DFT results

| Compound | Space group | Theory | Result |
|---|---|---|---|
| rhombohedral Mo4 Ta1 | R-3m, no. 166 | PET-OMat-S (machine-learned potential) | mean atomic volume 16.2 A^3/atom |
| monoclinic Nb2 S5 Te3 W2 | Pm, no. 6 | r²SCAN+D3(BJ) | formation energy per atom -0.78 eV atom⁻¹ |